compound	symmetry	theory	remark	heat of formation [eV atom⁻¹]
cubic MgScAu2	Fm-3m	LDA	-	-0.83
monoclinic CsRbLi4Cl6	C2/m	HSE06	doubtful: it includes the strain energy of another functional's geometry	-1.99
trigonal RhPtNiAl3	P3m1	BEEF-vdW	-	-0.87
orthorhombic BaScCuTe3	Cmcm	LDA	-	-1.18